Calculated properties

PET-OMAD-S+D3(BJ) (machine-learned potential) predicts that trigonal Bi₆SeTe₅ in P3m1, trigonal has an arithmetic mean of the Voigt and Reuss shear moduli of 18.27 GPa, a polycrystalline Young's modulus (Hill) of 48.20 GPa, an elastic tensor component C11 of 66.96 GPa, an elastic tensor component C12 of 24.53 GPa, an elastic tensor component C13 of 39.84 GPa and an elastic tensor component C33 of 57.82 GPa.

SevenNet-l3i5 (machine-learned potential) predicts that TiRu3O8 in P2/m has an arithmetic mean of the Voigt and Reuss shear moduli of 73.52 GPa and a polycrystalline Young's modulus (Hill) of 199.7 GPa.

Stillinger-Weber (force field) gives monoclinic Cd₂Hg₂SeTe₃ in Cm, monoclinic an arithmetic mean of the Voigt and Reuss shear moduli of 18.73 GPa, a polycrystalline Young's modulus (Hill) of 49.34 GPa, a Poisson's ratio νH in the Hill approximation of 0.317, a longitudinal wave velocity of the polycrystalline aggregate of 3.158 km s⁻¹, a polycrystalline transverse sound velocity of 1.635 km s⁻¹ and a Debye temperature from elastic wave velocities of 171.2 K.

SevenNet-l3i5 (machine-learned potential) gives rhombohedral Al₂CO in R3m, rhombohedral an arithmetic mean of the Voigt and Reuss shear moduli of 61.56 GPa, a polycrystalline Young's modulus (Hill) of 162.2 GPa, an elastic tensor component C11 of 260.6 GPa, an elastic tensor component C12 of 120.0 GPa, an elastic tensor component C13 of 89.73 GPa and an elastic tensor component C33 of 224.9 GPa.

PET-OMat-S (machine-learned potential) predicts that CuAu-ordered GaInP₂ has an arithmetic mean of the Voigt and Reuss shear moduli of 37.68 GPa, a polycrystalline Young's modulus (Hill) of 95.21 GPa, an elastic tensor component C11 of 123.4 GPa, an elastic tensor component C12 of 27.54 GPa, an elastic tensor component C13 of 49.47 GPa and an elastic tensor component C33 of 103.8 GPa.

SevenNet-0 (machine-learned potential) gives Cd3SSeTe in P3m1 (on the lattice of Hg3SSeTe) an arithmetic mean of the Voigt and Reuss shear moduli of 11.88 GPa, a polycrystalline Young's modulus (Hill) of 32.00 GPa, an elastic tensor component C11 of 52.53 GPa, an elastic tensor component C12 of 26.32 GPa, an elastic tensor component C13 of 24.48 GPa and an elastic tensor component C33 of 58.21 GPa.

GGA-PBE predicts that InGaSe3 in R-3 has an arithmetic mean of the Voigt and Reuss shear moduli of 15.75 GPa, a polycrystalline Young's modulus (Hill) of 43.40 GPa, an elastic tensor component C11 of 92.10 GPa, an elastic tensor component C12 of 56.62 GPa, an elastic tensor component C13 of 36.19 GPa and an elastic tensor component C33 of 92.26 GPa.

PET-OMAD-S (machine-learned potential) gives HfVMoC2 in R3m an arithmetic mean of the Voigt and Reuss shear moduli of 103.4 GPa, a polycrystalline Young's modulus (Hill) of 268.6 GPa, an elastic tensor component C11 of 408.4 GPa, an elastic tensor component C12 of 111.2 GPa, an elastic tensor component C13 of 142.6 GPa and an elastic tensor component C33 of 389.9 GPa.

r²SCAN gives In2GaP3 in P3m1 an arithmetic mean of the Voigt and Reuss shear moduli of 39.14 GPa, a polycrystalline Young's modulus (Hill) of 99.54 GPa, an elastic tensor component C11 of 129.7 GPa, an elastic tensor component C12 of 45.27 GPa and an elastic tensor component C13 of 39.24 GPa.

SevenNet-l3i5 (machine-learned potential) gives hexagonal Ni₅Pd in P-6m2, hexagonal an arithmetic mean of the Voigt and Reuss shear moduli of 67.52 GPa, a polycrystalline Young's modulus (Hill) of 183.9 GPa, an elastic tensor component C11 of 316.4 GPa, an elastic tensor component C12 of 194.9 GPa, an elastic tensor component C13 of 150.8 GPa and an elastic tensor component C33 of 369.5 GPa.

PET-OMat-S (machine-learned potential) predicts that orthorhombic Au₂CdCo₄Li in Pmmm, orthorhombic has an arithmetic mean of the Voigt and Reuss shear moduli of 41.43 GPa and a polycrystalline Young's modulus (Hill) of 110.9 GPa.

PET-OMat-S (machine-learned potential) gives cubic NiSe in F-43m, cubic (at the lattice parameters of CuSe) an arithmetic mean of the Voigt and Reuss shear moduli of 9.32 GPa, a polycrystalline Young's modulus (Hill) of 26.28 GPa, an elastic tensor component C11 of 56.76 GPa, an elastic tensor component C12 of 45.00 GPa, an elastic tensor component C44 of 12.69 GPa and a Poisson's ratio νH in the Hill approximation of 0.410.